Simulation summary

EuSnI4 (P2/m) by r²SCAN+U => mean local plus induced spin moment per Eu atom 6.96 Bohr magnetons
IrPd₂In₃ (Cmmm) by r2SCAN => Re(ε) at 633 nm -1.3, imaginary part of the relative permittivity at 633 nm 7.7
Sr₃Ga₃TaSi₂O₁₄ (P321) by r2SCAN => Si-site Vzz -2.65 ×10²¹ V/m², silicon electric field gradient (EFG) asymmetry parameter 0.00
NaPuSiS₄ (P-1) by r2SCAN => magnetic moment 0.7 Bohr magnetons per atom
Ge₃BrCl₅ (C2/m) by r²SCAN+rVV10 => Br-site Vzz -28.4 ×10²¹ V/m², bromine electric field gradient (EFG) asymmetry parameter 0.69, Br quadrupolar coupling constant CQ (absolute value) 212 MHz, highest Br NQR frequency 114 MHz
SrMg₃TiN₄ (I4₁/a) by r²SCAN shifted to the HSE06 gap => ordinary-ray index of refraction at a wavelength of 589 nm 2.39, refractive index for 589 nm light polarised parallel to the c-axis 2.32
SiTeSe (C2/m) by r²SCAN+rVV10 => Si 3p orbital occupancy per atom 2.5, Te 5s orbital occupancy per atom 1.9, centroid of the occupied Te 5s PDOS (EF = 0) -10.99 eV, Te 5p orbital occupancy per atom 4.1, centroid of the occupied Te 5p PDOS (EF = 0) -2.44 eV, Se 4p orbital occupancy per atom 4.4
Ba3CaU2S9 (P-3m1) by HSE06 => calculated smallest direct band-gap energy Eg,dir 2.13 eV
Yb₂MnH₆ (Fm-3m) by r2SCAN => ΔHf -0.6 eV per atom
Gd₂Cr₂C₃ (C2/m) by r2SCAN => Cr quadrupolar coupling constant CQ (absolute value) 5.16 MHz, highest Cr NQR frequency 2.63 MHz
ZnGa₂Se₄ (P-42m) by r²SCAN shifted to the HSE06 gap => ordinary-ray index of refraction at a wavelength of 589 nm 2.82, refractive index for 589 nm light polarised parallel to the c-axis 2.83
NiAs-type LaI by r²SCAN+rVV10 => shear modulus of elasticity 34.2 GPa, tensile modulus 82.9 GPa, transverse contraction ratio 0.21, volumetric mass density 6.73 g/cm^3, bulk modulus 47.9 GPa, A^U 0.41